First-principles data

bare Pt(111), reaction MoO2Cl2 → MoO2Cl* + Cl* at a full inhibitor layer of acetylacetone (enol) (bound by Hacac → C5H7O2* + ½ H2; 2.4 per nm²), less one molecule per cell,, 1.67 nm² cell by r²SCAN+rVV10 => d$_{TS}$(Mo–Cl), reacting atoms 3.00 Å, d$_{TS}$(Mo–Pt), reacting atoms 2.47 Å, d$_{TS}$(Cl–Pt), reacting atoms 2.32 Å
W (110), bare, reaction MoCl5 → MoCl4* + Cl* at a full inhibitor layer of pentanenitrile (bound by BuCN → C5H8N* + ½ H2; 2.7 per nm²), 1.48 nm² cell by r²SCAN+rVV10 (remark: an unconfirmed saddle; the inhibitors move aside, over an unknown barrier) => d$_{TS}$(Mo–Cl), reacting atoms 3.10 Å, d$_{TS}$(Mo–W), reacting atoms 2.97 Å, d$_{TS}$(Cl–W), reacting atoms 2.58 Å
pristine (100) surface of TiN, reaction MoCl5 → MoCl4* + Cl* at a full inhibitor layer of CF3COOH (bound by CF3COOH → C2O2F3* + ½ H2; 5.6 per nm²), less one molecule per cell,, 1.78 nm² cell by r²SCAN+rVV10 => d$_{TS}$(Mo–Cl), reacting atoms 3.10 Å, d$_{TS}$(Cl–Ti), reacting atoms 2.33 Å
Ru (0001), bare, reaction MoCl5 → MoCl4* + Cl* at a full inhibitor layer of (dimethylamino)trimethylsilane (bound by SiMe3(NMe2) → SiC5H14N* + ½ H2; 1.9 per nm²), less one molecule per cell,, 1.57 nm² cell by r²SCAN+rVV10 => d$_{TS}$(Mo–Cl), reacting atoms 3.24 Å, d$_{TS}$(Cl–Ru), reacting atoms 2.56 Å